| Formula | Symmetry | Case | Method | Remark | Result |
|---|---|---|---|---|---|
| monoclinic C20H14N2S6 | No. 14 | - | r²SCAN+D3(BJ) | - | minimum distance from H to its nearest neighbors 1.082 Å; longest H–X distance (X = first-shell neighbor) 1.089 Å |
| tetragonal HfZrIr2Co2In2 | No. 115 | - | DFT-r2SCAN | without LO-TO splitting | highest phonon wavenumber at q = 0 (without LO–TO splitting) 223 cm^-1 |
| orthorhombic CdNi5 | No. 65 | - | DFT-r2SCAN | - | electronic DOS in a window of about ±0.2 eV centered on the Fermi energy 1.049 states/eV per atom; spin polarisation in the vicinity of the Fermi level -65.73 %; maximum local spin moment 0.674 μ_B |
| LiNbO3-type TiNiO3 | - | - | PBEsol+DMFT | not the ground state | largest long-lived d-shell local moment in the paramagnetic state 1.847 μ_B; maximum equal-time d-shell moment 1.892 μ_B |
| orthorhombic Fe5NiPt6 | No. 71 | - | DFT-PBEsol | not the ground state | D_calc 15.65 g/cm^3; average distance from each atom to its closest neighbor 2.642 Å; lattice parameter along the a axis 3.804 Å; lattice parameter b 7.378 Å; c-axis length 11.41 Å; average nearest-neighbor distance at the 12-coordinate Ni site 2.662 Å |
| hexagonal CuZn2Ge | No. 194 | - | vdW-DF-C09 | - | electronic DOS in a window of about ±0.2 eV centered on the Fermi energy 0.321 states/eV per atom |
| cubic RuCu | No. 221 | - | MS-B86bl | - | electronic DOS in a window of about ±0.2 eV centered on the Fermi energy 1.218 states/eV per atom; ⟨vF⟩ 3.817 10⁵ m/s |
| HfPd2In | P4/mmm | +0.8% biaxial strain in the (001) plane | DFT-PBEsol | - | volume per atom 18 Å^3/atom |
| rhombohedral Na2ScInCl6 | No. 146 | +1.5% [1-100] uniaxial strain | DFT-PBEsol | doubtful | mh* (harmonic average over directions) 7.833 m_e |
| cubic lithium orthoantimonate | No. 218 | - | r²SCAN+rVV10 | - | theoretical Eg (direct) 3.025 eV |
| HfZr2S3Se3 | Cm | +1.6% biaxial strain in the (001) plane | vdW-DF-cx | - | theoretical Eg (direct) 0.892 eV |
| orthorhombic InAl3As4 | No. 42 | - | DFT-r2SCAN | - | E − E(Pmm2 ordering) -4.095 meV atom⁻¹ |
| GaPbBi2 | Fm-3m | on the lattice of GaSnBi2 | DFT (LDA) | doubtful | electronic DOS in a window of about ±0.2 eV centered on the Fermi energy 0.626 states/eV per atom; ⟨vF⟩ 9.643 10⁵ m/s |
| tetragonal LaRu2GeSi | No. 107 | - | PBEsol+DMFT | - | largest long-lived d-shell local moment in the paramagnetic state 0.032 μ_B; maximum equal-time d-shell moment 1.452 μ_B; quasiparticle mass enhancement 1.083 |
| trigonal Zr3SSe3Te2 | No. 156 | -1.2% (0001) biaxial strain | vdW-DF-cx | - | electronic DOS in a window of about ±0.2 eV centered on the Fermi energy 0.264 states/eV per atom; strain energy 2.792 meV atom⁻¹; mean in-plane normal stress in the tension-positive convention -1.325 GPa |
| triclinic copper(II) tungstate | No. 2 | - | DFT-r2SCAN | - | electronic DOS in a window of about ±0.4 eV centered on the Fermi energy 0.354 states/eV per atom |
| monoclinic Pb3Zn2Sn3S8 | No. 8 | - | DFT-PBEsol | - | volume per atom 23 Å^3/atom |
| Ga2Se2Te | I41md | -1.5% biaxial strain in the (001) plane | DFT-HSE06 | - | theoretical Eg (direct) 2.623 eV; mh* (harmonic average over directions) 0.456 m_e; strain energy 2.667 meV atom⁻¹; mean in-plane normal stress in the tension-positive convention -1.004 GPa |
| orthorhombic LaYAl2O6 | No. 51 | ordered, space group Pmma, 67% unlike pairs | TPSS | doubtful: it includes the strain energy of another functional's geometry | E − E(Imm2 ordering) 3.238 meV atom⁻¹ |
| hexagonal zinc polonide | No. 186 | - | r²SCAN0 | - | theoretical Eg (direct) 1.455 eV |
| rhombohedral Cu2RhBr6 | No. 148 | - | r²SCAN+D3(BJ) | - | volume per atom 24 Å^3/atom |
| cyclohexasulfur (sulphur) | - | - | DSH | - | theoretical Eg (direct) 4.355 eV |
| hexagonal Cu2GaFeO4 | No. 187 | - | MACE-MPA-0 (machine-learned potential) | - | shear modulus (VRH average) 52.84 GPa; Young's modulus E in the Hill approximation 140.0 GPa; elastic tensor component C11 191.5 GPa; elastic tensor component C12 72.08 GPa; elastic tensor component C13 85.15 GPa; elastic tensor component C33 402.9 GPa |
| hexagonal PtCu6Pb | No. 187 | - | DFT-HSE06 | doubtful: it includes the strain energy of another functional's geometry | E_form 0.0 eV atom⁻¹ |